Calculated properties

With r2SCAN on HSE06 geometries, we obtain for C on Al's site next to Zn on Al's site in alpha-Al2O3 (R-3c) (charge +2, spin 1, about C1 symmetry, nucleus: O with 4 Al at 1.86 to 2.03 Å, 2.54 Å from the atom with the most spin) a ¹⁷O quadrupole coupling constant of 1.05 MHz and a Voronoi atomic spin population ρ of 0.085 electrons. With r2SCAN on HSE06 geometries, we obtain for a N substitutional on O next to a N substitutional on O in rock-salt magnesium monoxide (charge +1, spin 1/2, about D2h symmetry, nucleus: O with 6 Mg at 2.05 to 2.19 Å, 2.78 Å from the atom with the most spin, mean of 4 alike) (remark: this charge is never the stable one; the sign means little, as η is near 1) a ¹⁷O quadrupole coupling constant of 1.22 MHz.